Simulation summary

| Compound | System | Theory | Remark | Result |
|---|---|---|---|---|
| isolated slab with 6 metal-atom layers built from bulk ferroelectric Pca21 HfO2 in the (001) orientation | polar axis c, 1×2 cell, with 2 × (OH⁻ added on the positive face and H⁺ added on the negative face), doped with 1 Al for Hf and 1 F for O per 52 Å² cell, dopants in the outermost cation layer at the polarization's positive face | LDA on r2SCAN+rVV10 geometries | not checked against measurements; sensitive to the arrangement of H | change in vacuum-level discontinuity on dopant incorporation (surface with positive polarization charge minus surface with negative polarization charge) -0.09 eV |
| a free-standing (001) film of 6 cation layers cut from polar orthorhombic (Pca21) ZrO2 | polar axis c, 1×2 cell, with 2 × (OH⁻ added on the positive face and H⁺ added on the negative face), doped with 2 Al for Zr and 1 O vacancy per 53 Å² cell, dopants in the outermost cation layer at the polarization's negative face | r2SCAN on r2SCAN+rVV10 geometries | not checked against measurements; includes a lasting rearrangement of the host; sensitive to the arrangement of H | change in vacuum-level discontinuity on dopant incorporation (surface with positive polarization charge minus surface with negative polarization charge) -1.02 eV |
| isolated slab with 6 metal-atom layers built from bulk ferroelectric Pca21 HfO2 in the (001) orientation | polar axis c, 1×2 cell, with 2 × (OH⁻ added on the positive face and H⁺ added on the negative face), doped with 1 Ta for Hf and 1 N for O per 52 Å² cell, dopants in the outermost cation layer at the polarization's negative face | LDA on r2SCAN+rVV10 geometries | not checked against measurements; includes a lasting rearrangement of the host; sensitive to the arrangement of H | change in vacuum-level discontinuity on dopant incorporation (surface with positive polarization charge minus surface with negative polarization charge) -1.42 eV |
| isolated slab with 6 metal-atom layers built from bulk ferroelectric Pca21 Hf0.5Zr0.5O2 in the (001) orientation | polar axis c, Hf and Zr in alternate planes, 1×2 cell, with 2 × (OH⁻ added on the positive face and H⁺ added on the negative face), doped with 1 Si for Hf per 53 Å² cell, dopants in the middle layers | PBEsol on r2SCAN+rVV10 geometries | not checked against measurements; the doped film is only metastable; sensitive to the arrangement of H; its sign can depend on which middle layer the dopants took | change in vacuum-level discontinuity on dopant incorporation (surface with positive polarization charge minus surface with negative polarization charge) 1.02 eV |
| isolated slab with 6 metal-atom layers built from bulk ferroelectric Pca21 HfO2 in the (001) orientation | polar axis c, 1×2 cell, with 2 × (OH⁻ added on the positive face and H⁺ added on the negative face), doped with 1 Ti for Hf per 52 Å² cell, dopants in the outermost cation layer at the polarization's negative face | r2SCAN+rVV10 | not checked against measurements; sensitive to the arrangement of H | change in vacuum-level discontinuity on dopant incorporation (surface with positive polarization charge minus surface with negative polarization charge) -0.02 eV |
| isolated slab with 6 metal-atom layers built from bulk ferroelectric Pca21 HfO2 in the (001) orientation | polar axis c, 1×2 cell, with 2 × (OH⁻ added on the positive face and H⁺ added on the negative face), doped with 1 Ba for Hf and 1 O vacancy per 52 Å² cell, dopants in the outermost cation layer at the polarization's negative face | PBEsol on r2SCAN+rVV10 geometries | not checked against measurements; sensitive to the arrangement of H | change in vacuum-level discontinuity on dopant incorporation (surface with positive polarization charge minus surface with negative polarization charge) -0.55 eV |
| isolated slab with 6 metal-atom layers built from bulk ferroelectric Pca21 Hf0.5Zr0.5O2 in the (100) orientation | polar axis c, Hf and Zr in alternate planes, 1×2 cell, bare, doped with 2 La for Hf and 1 O vacancy per 51 Å² cell, dopants in the middle layers | PBEsol on r2SCAN+rVV10 geometries | not checked against measurements; the doped film is only metastable; its sign can depend on which middle layer the dopants took | vacuum-level step of the doped film minus that of the undoped film (each as the originally higher-level face minus the other) -0.67 eV |
| isolated slab with 6 metal-atom layers built from bulk ferroelectric Pca21 HfO2 in the (001) orientation | polar axis c, 1×2 cell, with 2 × (OH⁻ added on the positive face and H⁺ added on the negative face), doped with 2 Dy for Hf and 1 O vacancy per 52 Å² cell, dopants in the outermost cation layer at the polarization's positive face | LDA on r2SCAN+rVV10 geometries | not checked against measurements; includes a lasting rearrangement of the host; sensitive to the arrangement of H | change in vacuum-level discontinuity on dopant incorporation (surface with positive polarization charge minus surface with negative polarization charge) 0.03 eV |
| a free-standing (001) film of 6 cation layers cut from polar orthorhombic (Pca21) HfO2 | polar axis c, 1×2 cell, with 2 × (OH⁻ added on the positive face and H⁺ added on the negative face), doped with 1 N for O and 1 F for O per 52 Å² cell, dopants in the outermost cation layer at the polarization's negative face | LDA on r2SCAN+rVV10 geometries | not checked against measurements; sensitive to the arrangement of H | change in vacuum-level discontinuity on dopant incorporation (surface with positive polarization charge minus surface with negative polarization charge) -0.91 eV |
| isolated slab with 6 metal-atom layers built from bulk ferroelectric Pca21 HfO2 in the (001) orientation | polar axis c, 1×2 cell, with 2 × (OH⁻ added on the positive face and H⁺ added on the negative face), doped with 2 Sc for Hf and 1 O vacancy per 52 Å² cell, dopants in the outermost cation layer at the polarization's negative face | r2SCAN+rVV10 | not checked against measurements; sensitive to the arrangement of H | change in vacuum-level discontinuity on dopant incorporation (surface with positive polarization charge minus surface with negative polarization charge) 0.03 eV |
| isolated slab with 6 metal-atom layers built from bulk ferroelectric Pca21 HfO2 in the (001) orientation | polar axis c, 1×2 cell, with 2 × (OH⁻ added on the positive face and H⁺ added on the negative face), doped with 1 Mg for Hf and 1 O vacancy per 52 Å² cell, dopants in the outermost cation layer at the polarization's positive face | r2SCAN+rVV10 | not checked against measurements; sensitive to the arrangement of H | change in vacuum-level discontinuity on dopant incorporation (surface with positive polarization charge minus surface with negative polarization charge) -0.24 eV |
| a free-standing (001) film of 6 cation layers cut from polar orthorhombic (Pca21) HfO2 | polar axis c, 1×2 cell, with 2 × (OH⁻ added on the positive face and H⁺ added on the negative face), doped with 1 Zr for Hf per 52 Å² cell, dopants in the middle layers | LDA on r2SCAN+rVV10 geometries | not checked against measurements; sensitive to the arrangement of H; its sign can depend on which middle layer the dopants took | change in vacuum-level discontinuity on dopant incorporation (surface with positive polarization charge minus surface with negative polarization charge) 0.01 eV |